PBEsol predicts that CoNiBe2 (Fm-3m) has a formation energy of -0.43 eV per atom. r2SCAN gives Ba4O12SiSn3 (Im-3m, no. 229) a volume of 13.2 Å³ per atom.